Q: What does DFT-PBEsol give for Sn5S8Se2 (P-3m1)?
A: The electron band mass is 0.34 m0.

Q: What does DFT-PBE give for Hf3ZrO8 (I-42m)?
A: The electron band mass is 0.88 m0.

Q: What does r2SCAN+rVV10 give for Mg₂ScNbO₆ (P4/mmm)?
A: The electron band mass is 0.33 m0.

Task: estimate the WC result for WS₃ (P4/ncc).
Answer: electron band mass 0.39 m0

Q: What does MS2 give for B2 TlBr?
A: The electron band mass is 0.20 m0.
Experimentally, it has an electron mass of 0.5 m_e (cubic, polaron).

Task: estimate the PBE+U result for Mg3ZnSi2O8 (Pmc21).
Answer: electron band mass 0.39 m0

Q: What does mBJ give for Sn₂ZrTiO₆ (P4mm)?
A: The electron band mass is 1.29 m0.

Task: estimate the DFT-PBEsol result for SnSi₅C₆ (C2).
Answer: electron band mass 0.29 m0

Task: estimate the DFT (r2SCAN) result for SnGe2SiO8 (C2/m) (-1% biaxial strain in the (001) plane).
Answer: electron band mass 0.29 m0

Task: estimate the rev-vdW-DF2 result for moschelite (HgI) (I4/mmm) (at 1 GPa).
Answer: electron band mass 0.16 m0

Q: What does DFT-PBEsol give for Rb2HgF4 (I4/mmm) (at 2 GPa)?
A: The electron band mass is 0.61 m0.

Task: estimate the vdW-DF2 result for Bi₄O₄Cl₃Br (Amm2) (biaxially strained by +1.5% in the (001) plane).
Answer: electron band mass 0.40 m0